First-principles data

- Fe6Co5Ni (No. 47), -1.6% uniaxial strain along [010]: DFT-PBE average DOS within approximately ±0.4 eV of the Fermi level 0.844 states/eV per atom, degree of spin polarisation around EF -61.78 %, maximum spin magnetic moment on a single atom 2.805 μ_B, strain energy per atom 1.190 meV atom⁻¹, applied uniaxial stress (σ > 0 for tension) -2.147 GPa
- ordered CaZr0.5Ti0.5O3 (No. 87): DFT-r2SCAN wavenumber of the lowest-lying optical phonon at the Brillouin zone centre (negative if imaginary) -143.8 cm⁻¹
- Au2CuSn3 (No. 164): DFT-PBE a-axis length 4.340 Å, lattice constant c 16.39 Å, crystallographic density Dx 10.11 g/cm^3, average nearest-neighbor distance ⟨dNN⟩ 2.755 Å
- HfMo2C2Si (No. 156): DFT-PBE mean atomic volume 13.1 Å³ per atom
- ZrTi2VSi4 (No. 47): DFT-r2SCAN average DOS within approximately ±0.2 eV of the Fermi level 0.537 states/eV per atom
- TaVSe5 (I4mm): PET-OMAD-S (machine-learned potential) (remark: without LO-TO splitting) highest Γ-point phonon frequency 309 cm⁻¹
- Fe5Ni (No. 65), +1% uniaxial strain along [100]: EAM (force field) mean atomic volume 11.5 Å³ per atom
- MgZnO2 (Pmn21): DFT-r2SCAN (remark: doubtful: it includes the strain energy of another functional's geometry) energy per atom referenced to the Pm atomic arrangement -1.479 meV atom⁻¹